rhombohedral Sb₃S₂ (space group R3̄m, #166)
functional: WC
computed band gap: 0.00 eV

tetragonal SrMg₂H₆ (space group P4/mmm, #123)
functional: MS2
computed band gap: 3.35 eV

monoclinic Cu₃AgIn (space group Cm, #8), 20 GPa
functional: HSE
computed band gap: 0.00 eV

rhombohedral ordered Sr₀.₅Ca₀.₅O (space group R3̄m, #166)
functional: HSE
computed band gap: 4.93 eV

tetragonal K₂NiBr₅ (space group I4mm, #107)
functional: PBE0
remark: doubtful: the step to a band edge, which was taken from another method's bands, may not hold here
computed band gap: 1.50 eV

orthorhombic ScInZr₂C₄ (space group Cmmm, #65), lattice fixed to that of ScInZr₂N₄
functional: HISS
computed band gap: 0.00 eV

trigonal RhIr (space group P3̄m1, #164)
functional: HSE
computed band gap: 0.00 eV

LiC2HO2 (space group P-1), -1.5% uniaxial strain along [100]
functional: r²SCAN+D3(BJ)
computed band gap: 3.50 eV

monoclinic RbAuICl (space group Cm, #8), lattice fixed to that of KAuICl
functional: DD-RSH-CAM
computed band gap: 6.21 eV

trigonal Pb₃Ge₂Si (space group P3m1, #156), lattice fixed to that of Sn₃Ge₂Si
functional: r²SCAN
computed band gap: 0.00 eV

rhombohedral ZnAlPS (space group R3m, #160), (101̄0) in-plane biaxial strain of +2%, no out-of-plane cell relaxation
functional: HSE
computed band gap: 2.89 eV

ScInAlN3 (space group P3m1), +1% biaxial strain in the (0001) plane
functional: r²SCAN+rVV10
computed band gap: 2.10 eV